Crystal	Case	Method	Remark	Electric quadrupole coupling constant C_Q of the O-17 nucleus [MHz]
low-density amorphous structure of InGaZnO4 at 5.53 grams per cubic centimetre	O atom (bonded to 2 In and 1 Ga; 3.34 Å from the defect) at interstitial H (charge -1; as a hydroxyl; nearest metals Ga at 2.4 Å, Zn at 2.5 Å, Ga at 2.7 Å, In at 2.9 Å and Zn at 3.0 Å)	LAK on r2SCAN geometries	such values missed their lab check; a learned potential made the glass; metals trap two of the electrons, and in HSE06 such forms are almost never as stable as charge +1; includes a lasting rearrangement of the glass	4.26